Calculated properties

At the LAK on r2SCAN geometries level, an O atom (bonded to 2 In and 2 Ga; to 1 In and 2 Ga without the defect; 2.70 Å from the defect) at an O vacancy holding one H (charge -1; as H on metal; the missing O was bonded to 2 Ga and 1 Zn; nearest metals Zn at 1.5 Å, Ga at 1.7 Å, Ga at 2.1 Å, In at 3.3 Å and In at 3.8 Å) in low-density non-crystalline InGaZnO4 (mass density 5.24 g/cm³) (remark: such values missed their lab check; a learned potential made the glass; metals trap two of the electrons, and in HSE06 such forms are almost never as stable as charge +1) shows a quadrupole coupling C_Q of ¹⁷O of -2.81 MHz.